Calculated properties

We ran r²SCAN on (111) cleavage through a layer of substitutional Ag on Cu sites in Cu (Fm-3m) (silver sheet concentration 6.03/nm², equivalent to 1 in every 3 primitive planar cells, neutral supercell, split at an interlayer distance of 2.06 Å) (remark: not checked against measurements) and found that its rigid ΔW_sep per Ag atom (doped minus pure crystal) is -0.43 eV, its peak tensile stress in unrelaxed cleavage is 19.0 GPa and its relative change in peak traction with respect to the pure crystal is -14.2 %.